Simulation summary

* FO4SSb [No. 9], element: Sb: r2SCAN meta-GGA isomer shift range δ_max − δ_min over the ¹²¹Sb sites 0.00 mm/s, quadrupole coupling eQV_zz of ¹²¹Sb 17.53 mm/s